Within r2SCAN, a neutral Ti self-interstitial (Ti_i) in NbTi3O8 in #25 (24-atom cell, from the pure elements) is found to have a formation enthalpy of 1.61 eV.